Calculated properties

## α-cristobalite germanium dioxide [P4₁2₁2], Ge-site Sb (Sb_Ge), 1 in 8
OFR2 results
net spin magnetisation per cell: 1 Bohr magnetons
maximum local spin moment: 0.224 Bohr magnetons

## Fr₃As [P6₃/mmc], (0001) face, 17.0 Å film
r²SCAN results
mean nearest-neighbor separation: 3.805 Å
extent of the slab's atomic coordinates along the surface normal: 15.61 Å
minimum distance between any two atoms: 3.748 Å

## MgYGe [I4/mmm], Sn substituting for Ge, 1 in 10
r²SCAN results
near-Fermi-level density of states (DOS, window half-width ≈ 0.4 eV): 0.317 states/eV per atom

## Ta₂AlC [R3m], neutral H at an interstitial site (Hᵢ), 28-atom cell, from the pure elements
r²SCAN results
formation energy E_f: 0.1 eV